crystal  symmetry  theory  formation enthalpy [eV/atom]
Mo2O8VW  P2/m, monoclinic  DFT-r2SCAN  -2.20